Calculated properties

Crystal & Symmetry & Theory & Result & observed \\
\hline
SrRuP & #129 & r²SCAN+rVV10 & density 5.06 g/cm³; energy above competing phases 25 meV/atom; cohesive energy 5.00 eV/atom; states at Fermi level 0.57 per eV per atom & - \\
Sr2H3I & P-3m1 & r²SCAN+rVV10 & density 4.33 g/cm³; energy above competing phases -3 meV/atom; cohesive energy 3.10 eV/atom & - \\
CsV$_{3}$O$_{8}$ & #11 & r²SCAN & density 3.89 g/cm³; energy above competing phases -15 meV/atom; cohesive energy 5.66 eV/atom & - \\
Dy$_{5}$Hg$_{2}$Sn & #140 & r²SCAN & density 10.10 g/cm³; states at Fermi level 0.468 per eV per atom & - \\
InAlN$_{2}$ & #156 & r²SCAN & density 5.46 g/cm³; energy above competing phases 128 meV/atom; cohesive energy 4.63 eV/atom & - \\
Na$_{2}$Pd$_{3}$Tl & #166 & r²SCAN & density 8.05 g/cm³; energy above competing phases -49 meV/atom; cohesive energy 3.03 eV/atom; states at Fermi level 0.34 per eV per atom & - \\
CaAs$_{2}$P & #2 & r²SCAN & density 4.09 g/cm³; energy above competing phases 5 meV/atom; cohesive energy 3.50 eV/atom; states at Fermi level 0.01 per eV per atom & - \\
BaSrLuBiO$_{6}$ & #7 & r²SCAN & density 7.79 g/cm³; energy above competing phases 12 meV/atom; cohesive energy 5.41 eV/atom & - \\
SrAg$_{8}$Al$_{4}$ & #139 & r²SCAN & density 7.12 g/cm³; cohesive energy 3.08 eV/atom; states at Fermi level 0.293 per eV per atom & - \\
CdZn2Te3 & Cc & r²SCAN+rVV10 & density 5.75 g/cm³; energy above competing phases 5 meV/atom; cohesive energy 2.56 eV/atom & - \\
LuPtGa$_{5}$ & #123 & r²SCAN & density 9.55 g/cm³; energy above competing phases 23 meV/atom; cohesive energy 4.02 eV/atom; states at Fermi level 0.32 per eV per atom & - \\
Ba$_{4}$ZrO$_{6}$ & #167 & r²SCAN & density 6.05 g/cm³; energy above competing phases 53 meV/atom; cohesive energy 5.91 eV/atom & - \\
cubic SrF$_{2}$ & #225 & r²SCAN & density 4.30 g/cm³; cohesive energy 5.42 eV/atom & density 4.24 g/cm³ (fluorite), cohesive energy 5.28 eV per atom (heats of formation) \\
HfTe$_{2}$ & #164 & optB86b-vdW & density 8.05 g/cm³; energy above competing phases -92 meV/atom; states at Fermi level 0.29 per eV per atom & - \\
CrB-type VB & Cmcm & r²SCAN+rVV10 & density 5.74 g/cm³; energy above competing phases -56 meV/atom; cohesive energy 6.55 eV/atom; states at Fermi level 0.28 per eV per atom & density 5.44 g/cm³ (CrB type, pycnometry) \\
MnV$_{2}$O$_{5}$ & #63 & r²SCAN+rVV10 & density 3.82 g/cm³; energy above competing phases 51 meV/atom; cohesive energy 5.95 eV/atom & - \\
Ta$_{2}$Nb$_{3}$Mo$_{2}$ & #166 & r²SCAN & density 11.46 g/cm³; energy above competing phases 11 meV/atom; cohesive energy 6.74 eV/atom; states at Fermi level 0.94 per eV per atom & - \\
Pt$_{5}$GaP & #123 & r²SCAN & density 16.94 g/cm³; energy above competing phases -15 meV/atom; cohesive energy 5.44 eV/atom; states at Fermi level 0.14 per eV per atom & - \\
TaNb2C2 & R-3m & r²SCAN & density 10.07 g/cm³; cohesive energy 7.86 eV/atom; states at Fermi level 0.32 per eV per atom & - \\
Ca3Zn4Si4 & Immm & r²SCAN & density 3.83 g/cm³; energy above competing phases 3 meV/atom; cohesive energy 3.25 eV/atom; states at Fermi level 0.24 per eV per atom & - \\
Sc$_{5}$As$_{4}$Te & #194 & r²SCAN+rVV10 & density 5.10 g/cm³; energy above competing phases 4 meV/atom; cohesive energy 5.18 eV/atom; states at Fermi level 0.26 per eV per atom & - \\
HgTe & P3221 & r²SCAN+rVV10 & density 8.84 g/cm³; energy above competing phases 9 meV/atom; cohesive energy 1.78 eV/atom & HgTe (F-43m): cohesive energy 295 kJ/mol (heats of formation); HgTe (coloradoite, F-43m): density 8.0855 g/cm³ (X-ray) \\
GdTlNa$_{2}$Cl$_{6}$ & R$\bar{3}$, No. 148 & r²SCAN & density 3.39 g/cm³; energy above competing phases 40 meV/atom; cohesive energy 3.71 eV/atom & - \\
B2 CdO & - & r²SCAN & density 8.85 g/cm³; energy above competing phases 424 meV/atom; cohesive energy 2.79 eV/atom; states at Fermi level 0.06 per eV per atom & CdO (Fm-3m): cohesive energy 148 kcal/mol (six-coordinate structure); CdO (rock-salt, Fm-3m): density 8.15 g/cm³ \\
Sr$_{2}$DyMoO$_{6}$ & #14 & HSE06 & density 6.36 g/cm³; energy above competing phases 4 meV/atom & - \\
B2 ScRh & Pm-3m & r²SCAN & density 7.42 g/cm³; energy above competing phases -132 meV/atom; cohesive energy 5.80 eV/atom; states at Fermi level 0.27 per eV per atom & - \\
HgInAlTe4 & I-4 & r²SCAN+rVV10 & density 6.03 g/cm³; energy above competing phases -5 meV/atom; cohesive energy 2.85 eV/atom & - \\
LaAu3Zn2 & Cmcm & r²SCAN & density 11.77 g/cm³; energy above competing phases 33 meV/atom; cohesive energy 3.44 eV/atom; states at Fermi level 0.37 per eV per atom & - \\
double perovskite Sr$_{2}$NiMoO$_{6}$ & #87 & r²SCAN+U & density 5.80 g/cm³; energy above competing phases -21 meV/atom & - \\
Gd3Ni6Si2 & Im-3m & r²SCAN & density 8.69 g/cm³; energy above competing phases -3 meV/atom; cohesive energy 5.07 eV/atom; states at Fermi level 0.32 per eV per atom & - \\
NaNb$_{3}$O$_{8}$ & #72 & r²SCAN & density 5.33 g/cm³; energy above competing phases 13 meV/atom; cohesive energy 6.43 eV/atom & - \\
MgHgZn2Se4 & I-42m & r²SCAN & density 5.54 g/cm³; energy above competing phases 20 meV/atom; cohesive energy 2.74 eV/atom & - \\